Within r²SCAN, Be4KSbO7 (#156) is found to have a V/N of 9.6 Å^3/atom.

Within r²SCAN, CeRu3Ga2 (P6/mmm) is found to have a maximum local magnetic moment of 0.87 μB, a magnetization of 0.17 T and a modulus of the electron spin polarization P(E_F) of 50 %.